Computed values

With SevenNet-0 (machine-learned potential), we obtain for the iron(III) oxide(0001) surface (No. 167) (8.9 Å film) a surface formation energy of 1.02 J/m². In the lab, Fe2O3 (R-3c) shows a mean surface energy of 1.357 J/m². Calculations on the (11-20) surface of silver copper iodide (AgCuI2) (No. 156) (10.8 Å film) with DFT-PBE (remark: doubtful: it includes the strain energy of another functional's geometry) yield a surface formation energy of 0.05 J/m². Calculations on the (010) surface of Ba2PdO3 (Immm) (6.2 Å film) with DFT-PBE yield a surface formation energy of 0.86 J/m². Calculations on the intermetallic TaNb2Al9(001) surface (No. 71) (5.7 Å film) with DFT-PBEsol yield a surface formation energy of 2.16 J/m². With PET-OMat-S (machine-learned potential), we obtain for the (110) surface of vanadium tantalum carbide (VTaC2) (No. 123) (4.4 Å film) a surface formation energy of 1.37 J/m². With DFT-PBE, we obtain for the trirutile magnesium tantalate(001) surface (9.2 Å film) (remark: doubtful: it includes the strain energy of another functional's geometry) a surface formation energy of 1.85 J/m². Calculations on the (010) surface of gallium aluminum oxide (GaAlO3) (No. 9) (8.4 Å film) with r²SCAN+rVV10 (remark: doubtful: it includes the strain energy of another functional's geometry) yield a surface formation energy of 1.30 J/m². With DFT-PBEsol, we obtain for the (010) surface of TiSiN2O (Cc) (11.6 Å film) a surface formation energy of 1.60 J/m².